A copper–calcium defect pair (Cuᵢ–Ca_Hf) in monoclinic hafnium(IV) oxide in P2₁/c (charge +2, spin 1/2, about C1 symmetry, nucleus: O with 2 Hf at 2.07 to 2.10 Å, 1 O at 2.30 Å and 1 Ca at 2.37 Å, with the most spin) was studied in HSE06, where its N_p↑ − N_p↓ in the atom's PAW sphere equals 0.453 electrons.